Simulation summary

Within LAK ΔSCF on r2SCAN geometries, an O atom (neighbours In at 2.13 Å (which has 5 O), In at 2.21 Å (5 O), In at 2.22 Å (6 O), In at 2.23 Å (6 O)) in a-InZnO (In:Zn = 5:1) (defect-free quenched configuration #7) (remark: not checked against measurements; a learned potential made the glass) is found to have an O 1s XPS binding energy shift vs. the mean over O atoms in the defect-free film of -0.06 eV. Within HSE06, the Si vacancy next to S incorporated on the O sublattice in quartz (silicon(IV) oxide) in P3221, #154 (charge -1, spin 1/2, about C1 symmetry, nucleus: Si with 4 O at 1.58 to 1.65 Å, 3.23 Å from the atom with the most spin) (remark: this charge is never the stable one; the isotropic part lacks core polarization) is found to have a ²⁹Si isotropic hyperfine coupling constant of 0.92 MHz and a ²⁹Si anisotropic hyperfine parameter b (with A∥ = a + 2b) of -2.79 MHz. Within optB88-vdW//rev-vdW-DF2, Ru(CH2CHCH2)2(cod) adsorbed on Ru(0001) precovered with 1.9 CH2CHCH2 per nm² (1.59 nm² cell, cod: 1,5-cyclooctadiene) (remark: the same calculation in rev-vdW-DF2 missed its lab check on clean surfaces) is found to have a chemisorption or physisorption energy (negative if bound) of -1.36 eV. the gas-phase conversion of SiCl(CH3)3 to CH3Si(CH3)2PH2 via protonolysis by PH3 with release of HCl was studied in PBE0-D3(BJ)//ωB97X-D3(BJ), where its heat of reaction ΔH at 298 K equals 85.1 kJ/mol. the reaction AlI3* → AlI2* + I* on Al-terminated Al3Ti(110) precovered with 3.6 CH3CH(CH3)O per nm² (1.4 nm² cell) was studied in harmonic transition-state theory on r2SCAN+rVV10//rev-vdW-DF2 (remark: the same calculation in rev-vdW-DF2 missed its lab check on clean surfaces' barriers; the saddle has no imaginary mode on a rigid slab; the layer rearranges into a higher form than its reference, and a lower one may exist; any barrier to entering the layer is left out; may be too fast, as any rise to the separated fragments isn't counted), where its base-10 logarithm of the reaction probability per incident gas molecule at 300 °C, if not blocked by the layer equals 0.0. Within r2SCAN, the F interstitial in Nb4N3 in I4/mmm, #139 (other low-energy F position, 6 Nb + 5 N coordination, distance to nearest ideal Nb site 1.90 Å) is found to have a net Bader charge of fluorine of -0.87 e and a Bader atomic volume of fluorine of 9.1 Å3. Within HSE06 on r2SCAN geometries, InGaZnO4 (R3m) with As on 11.1% of the In sites (1.4×10²¹ cm⁻³) (crystal with Ga and Zn in separate layers, periodic array of neutral dopants, at the undoped r2SCAN lattice, site symmetry m, no spin-orbit coupling) (remark: not checked against measurements; another form is close in energy, and other methods may prefer it) is found to have a calculated mean energy of the As s level in the gap above the valence band edge of 1.24 eV, a calculated As s gap-state band bottom, measured from the valence-band maximum of 1.20 eV, a calculated upper edge of the As s impurity band in the gap, above the VBM of 1.28 eV, a degree of filling of the As s level within the gap of 100 % and a share on As of the As s level in the gap of 26 %. a freestanding (0001)-oriented α-Al2O3 (corundum structure, R-3c) film 7 cation layers thick (p(2×2), bare surfaces, 1 Ga_Al per 78 Å² cell in the top cation layer, hkl on a = 4.8, b = 4.8, c = 13.0 Å) was studied in r2SCAN+rVV10 (remark: not checked against measurements), where its average effective coordination number of Ga equals 3.0, its average length of the bonds formed by gallium equals 1.760 angstrom, its mean Bader charge qB of gallium equals 1.86 e and its mean change of the bond vectors well away from the dopants equals 0.00 angstrom. Within PBEsol, Mo2C in Pbcn (ζ-Fe2N-type structure, axes a < c < b, in tension along [001], other stresses relaxed) (remark: past the first instability in r2SCAN) is found to have a true stress in tension at 15% strain of 37.2 GPa, a true stress in tension at 17.5% strain of 38.5 GPa, a true stress in tension at 20% strain of 39.2 GPa, a true stress in tension at 22.5% strain of 39.5 GPa, a true stress in tension at 25% strain of 39.1 GPa and a true stress in tension at 27.5% strain of 37.7 GPa. Within r2SCAN, CaO in Fm-3m (in shear on (111) along [11-2], other stresses relaxed) (remark: past the first instability in r2SCAN) is found to have a lowest phonon frequency at 21% shear strain (small-supercell wavevectors, translational modes excluded, negative if imaginary) of -2.65 THz and a lowest phonon frequency at 35% shear strain (small-supercell wavevectors, translational modes excluded, negative if imaginary) of -7.46 THz. The recoil ejection of F from the surface of a-InGaZnO4 with OH (reconstructed), OH → F at 1.7 nm⁻² (outward normal impulse on the fluorine atom, bound to 1 surface indium atom and recessed 0.55 Å from the highest atom, 1.16 nm² simulation cell at 0 K) was studied in r2SCAN molecular dynamics (remark: not checked against measurements; the fragment may still share charge with the slab where its flight was stopped; a learned potential made the glass), where its Eth for recoil ejection equals 5.72 eV and its recoil threshold in units of the frozen-atom removal energy equals 1.10. An O atom (bonded to 4 In; 3.38 Å from the defect) at an O vacancy (charge +2; the missing O was bonded to 2 In and 1 Ga; nearest metals In at 1.4 Å, In at 2.5 Å, Zn at 2.9 Å, Ga at 3.0 Å and Zn at 3.3 Å) in amorphous indium gallium zinc oxide with an atomic ratio of In:Ga:Zn = 5:1:3 was studied in r2SCAN (remark: such values missed their lab check; a learned potential made the glass; includes a lasting rearrangement of the glass; the sign means little, as η is near 1), where its C_Q (e²qQ/h) of ¹⁷O equals -0.99 MHz and its electric field gradient asymmetry parameter equals 0.91. aqueous-phase [Ce(C10H13N2O8)(H2O)2] (distorted dodecahedral, doublet, ligand bound by 2 amine N and 4 carboxyl O, protonated at carboxyl O; ligand, in any protonation state: ethylenediaminetetraacetate) was studied in ωB97M-V/SMD//B3LYP-D4 with no outer waters, where its ε_HOMO equals -8.473 eV, its ε_LUMO (orbital may be diffuse) equals 0.483 eV, its implicit solvation energy equals -333.6 kJ/mol and its dipole magnitude equals 22.09 D. Within DD-r2SCAN, the Zn vacancy next to N incorporated on the O sublattice in zinc monoxide (ZnO) (overall spin moment 2 μB when the defect charge is +1, 1 μB when it is 0, metastable arrangement when it is +1) (remark: one charge is never the lowest (negative U); such values missed their lab check) is found to have a relaxation energy in charge state +1, from the equilibrium geometry of charge state 0 of 1.38 eV, a Huang–Rhys factor for lattice relaxation after the charge-state change 0 → +1, evaluated in charge state +1 of 43, a 1D effective phonon energy ħΩ, charge +1, +1/0 CCD of 29 meV, a 1D effective phonon energy ħΩ, charge 0, +1/0 CCD of 34 meV and a PL band width W(0 K) for hole capture by the 0 state of 0.49 eV. Within r2SCAN+rVV10, the band of the N-H stretch of weakly hydrogen-bonded NH2 bonded to Hf and Si (the lower in wavenumber of 2 such; one mode per cell) at the reacting site after the step N-H* + HfBr4 → N-HfBr3* + HBr on β-Si3N4(0001) with 6.0 NH2 and 6.0 NH per nm² (1.5 nm² cell) (remark: such values missed their lab check in r2SCAN+rVV10; the product may have lower forms) is found to have a harmonic frequency of 3317 1/cm and a harmonic band position after H → D exchange of 2412 1/cm. gaseous Cu(dmae)2 (name: bis(2-dimethylaminoethoxo)copper) was studied in binary-encounter-Bethe (BEB) theory on G0W0 levels//ωB97X-D3(BJ) (remark: not checked against measurements), where its total electron ionization cross section at 50 eV equals 32.2 Å², its total electron ionization cross section at 70 eV equals 34.9 Å², its total electron ionization cross section at 100 eV equals 34.9 Å², its total electron ionization cross section at 200 eV equals 29.1 Å², its total electron ionization cross section at 500 eV equals 18.0 Å² and its total electron ionization cross section at 1000 eV equals 11.2 Å². Sn-alloyed polar Pca2₁ ZrO2 with Sn on 6.25% of cation sites ((111) epitaxial film, biaxial strain of -2%, alloy modelled by one Zr30Sn2O64 SQS, spatially uniform switching by oxygen transit through the metal planes, via Pbcm) was studied in HSE06 on r2SCAN+rVV10 geometries (remark: not checked against measurements), where its barrier height for polarization switching equals 144.3 meV per formula unit. Within HSE06, In on Ga's site next to Mg on Ga's site in β-Ga2O3 in C2/m (charge 0, spin 1/2, on the Ga site with 6 O at a mean 2.00 Å and the Ga site with 6 O at a mean 2.00 Å, about C1 symmetry, nucleus: O with 3 Ga at 1.85 to 1.93 Å, 2.75 Å from the atom with the most spin) is found to have an oxygen-17 hyperfine interaction tensor eigenvalue closest to zero of 0.56 MHz, a ¹⁷O principal hyperfine coupling constant (middle by magnitude) of 0.72 MHz, a ¹⁷O principal hyperfine coupling constant (largest in magnitude) of -17.4 MHz and a core spin-polarisation contribution to A_iso(¹⁷O) of 4.73 MHz. polar orthorhombic (Pca21) ZrO2 with Mg on 3.12% of the cation sites and Mo on 3.12% of the cation sites (zero stress, one Zr30MgMoO64 SQS supercell, coherent switching path through the t-phase) was studied in r2SCAN+rVV10 (remark: not checked against measurements), where its barrier height for polarization switching equals 28.0 meV per formula unit, its energy offset of the reversed-polarization state from the starting state, without dopant migration equals -1.7 meV per formula unit and its half the switched polarization along c equals 52.6 μC/cm2. N incorporated on the S sublattice next to C incorporated on the S sublattice in molybdenite (moly disulfide) in P63/mmc, #194 (2H polytype, at the measured lattice, charge -1, C3v symmetry, atom: the defect's C, with 1 N and 3 Mo as neighbours) was studied in r2SCAN, where its on-site force constant along the stiffest axis (all other atoms fixed) equals 22.3 eV/Å², its middle eigenvalue of the on-site force-constant matrix with all other atoms held fixed equals 22.1 eV/Å² and its minimum principal value of the onsite force-constant tensor Φii (all other atoms clamped) equals 15.3 eV/Å². the first transition state in the aqueous oxidation of the Si-Ge bond of SiH(GeH3)2-GeH3 (a cluster model of SiGe) by H2O2 with HF (3 further explicit waters, etchant at 1 mol/L, its parts already together, multistep oxidation; at this point: Si-O forms and 2 H transfers) was studied in B3LYP-D4/C-PCM, where its Si–Ge distance to the leaving group equals 2.414 angstrom, its magnitude of the imaginary wavenumber equals 51 1/cm, its Si···O distance for the bond being formed equals 1.858 angstrom and its entering group–reaction centre–leaving group angle equals 84 degrees. An In atom (bonded to 5 O; to 6 O without the defect; 3.01 Å from the defect) at interstitial H (charge -1; as a hydroxyl; nearest metals In at 2.5 Å, In at 2.6 Å, In at 2.7 Å, In at 2.7 Å and In at 3.0 Å) in amorphous indium gallium zinc oxide with an atomic ratio of In:Ga:Zn = 10:1:1 was studied in r2SCAN (remark: not checked against measurements; a learned potential made the glass; it may ionize in a larger cell; metals trap two of the electrons, and in HSE06 such forms are almost never as stable as charge +1; includes a lasting rearrangement of the glass; without the cell's charged background, about 0.2 eV higher per unit of positive charge; with the core hole its sign may differ), where its initial-state In 1s binding energy relative to the average for indium in the defect-free film equals 0.17 eV and its initial-state ΔBE(In 1s) vs. the same atom without the defect equals 0.14 eV. Within DD-RSH-CAM, Ru incorporated on the Sc sublattice in cubic scandium sesquioxide (Wyckoff 8a site, 6-fold coordinated by O, mean neighbour distance 2.12 Å) (remark: less sure for a partly filled d or f shell; a charge may not be stable; the host's gap may be too wide) is found to have a (−/2−) level relative to the valence band maximum of 6.55 eV, a (−/2−) level's depth below the conduction band minimum of 0.73 eV, a (2−/3−) level relative to the valence band maximum of 6.60 eV, a (2−/3−) level's depth below the conduction band minimum of 0.68 eV, a (3−/4−) level relative to the valence band maximum of 6.74 eV and a (3−/4−) level's depth below the conduction band minimum of 0.54 eV. Within PBEsol, an anatase TiO2 supercell of 32 formula units with 2 Ti replaced by Al and 1 O vacancy (lowest-energy configuration found, relaxed to zero stress, space group C2/m) (remark: not checked against measurements) is found to have a lowest zone-center optical phonon frequency of the 95-atom cell without LO-TO splitting of 63 1/cm and a maximum optical phonon frequency at Γ (95-atom cell, LO–TO splitting neglected) of 927 1/cm.